Simulation summary

crystal & space group & theory & result \\
\hline
Cs₃RbK₂P₂ & P3m1 & PBEsol & formation energy -0.21 eV/atom \\
Hf$_4$Fe$_3$Rh & No. 47 & PBEsol+SOC & magnetic moment 0.10 μB/atom \\